{"formula": "LiZn₂BS₄", "sg": "I-42m, no. 121", "xc": "r2SCAN", "average volume per atom [Å³ per atom]": 17.3}
{"formula": "monoclinic gallium(III) sulfide", "case": "(110) surface", "xc": "r2SCAN", "remark": "may be polar", "surface energy [J/m²]": 0.52}
{"formula": "BiTa₆O₁₀(AsO₄)₅", "sg": "P2, no. 3", "xc": "r²SCAN+rVV10", "formation energy [eV per atom]": -2.17}
{"formula": "Ca₂Th₅N₆Cl₂F₄", "sg": "R-3m, no. 166", "xc": "r²SCAN+rVV10", "magnetic moment [μB per atom]": 0.00}
{"formula": "MgCdIn₂I₆", "sg": "P2₁/m, no. 11", "xc": "r²SCAN+rVV10", "shear modulus [GPa]": 10, "elastic modulus [GPa]": 25}
{"formula": "half-Heusler ZrRuTe", "case": "(331) surface", "xc": "r²SCAN+rVV10", "remark": "may be polar", "surface energy [J/m²]": 1.82}
{"formula": "Sr₆PbGeO₂", "sg": "Cmcm, no. 63", "case": "(121) surface", "xc": "r2SCAN", "remark": "on (121), N next to Sr, H to O", "dissociative chemisorption energy of NH₃ with fragments on neighbouring sites at the r²SCAN level [eV]": -0.84}
{"formula": "Sr₂₁Sm₂O₂₄", "sg": "P2/m, no. 10", "xc": "r2SCAN", "remark": "4f levels left out", "theoretical band-gap energy [eV]": 3.61}
{"formula": "Y₂MgTe₄", "sg": "Pnma, no. 62", "case": "(001) surface", "xc": "r²SCAN+rVV10", "remark": "perhaps lowered by a distortion", "surface energy [J/m²]": 0.59}
{"formula": "SrPtO₃", "sg": "Cmcm, no. 63", "xc": "HSE06", "theoretical band-gap energy [eV]": 2.81}
{"formula": "K₃Sr₁₆Sm₅SbAsS₂₂", "sg": "Cm, no. 8", "xc": "HSE06", "remark": "4f levels left out", "theoretical band gap with SOC [eV]": 1.86}
{"formula": "Lu₂YC", "sg": "P-3m1, no. 164", "xc": "r²SCAN+D4", "remark": "the magnetic order is undecided", "highest magnetic moment on any atom [μB]": 0.13, "saturation magnetization [T]": 0.03, "absolute spin polarisation at the Fermi level [%]": 36}